Calculated properties

SrMg4Au2 (P42/mnm)
functional: DFT (r2SCAN)
average net Bader charge per Sr atom: 1.39 e
average net Bader charge per Mg atom: 1.26 e
average net Bader charge per Au atom: -3.21 e

Sn4Ag2Ba3 (C2/m)
functional: DFT (r2SCAN)
average net Bader charge per Ba atom: 1.30 e
average net Bader charge per Ag atom: -0.60 e
average net Bader charge per Sn atom: -0.68 e

C10H9NO3 (P-1)
functional: r2SCAN+rVV10
average net Bader charge per C atom: 0.38 e
average net Bader charge per H atom: 0.13 e
average net Bader charge per O atom: -1.21 e
average net Bader charge per N atom: -1.29 e

InAu2Ag4 (C2/m)
functional: DFT (r2SCAN)
average net Bader charge per Ag atom: 0.06 e
average net Bader charge per Au atom: -0.43 e
average net Bader charge per In atom: 0.62 e

Ca2NiC4 (Ibam)
functional: DFT (r2SCAN)
average net Bader charge per Ca atom: 1.50 e
average net Bader charge per Ni atom: 0.38 e
average net Bader charge per C atom: -0.84 e

PdHf2P2 (P6_3/mmc)
functional: DFT (r2SCAN)
average net Bader charge per Hf atom: 1.77 e
average net Bader charge per Pd atom: -0.77 e
average net Bader charge per P atom: -1.38 e

CuSbTe3 (P2_1/m)
functional: r2SCAN+rVV10
average net Bader charge per Cu atom: 0.24 e
average net Bader charge per Sb atom: 0.53 e
average net Bader charge per Te atom: -0.25 e

MnZrHf4Sb2 (I4/mcm)
functional: DFT (r2SCAN)
average net Bader charge per Hf atom: 1.05 e
average net Bader charge per Zr atom: 0.80 e
average net Bader charge per Mn atom: -1.60 e
average net Bader charge per Sb atom: -1.70 e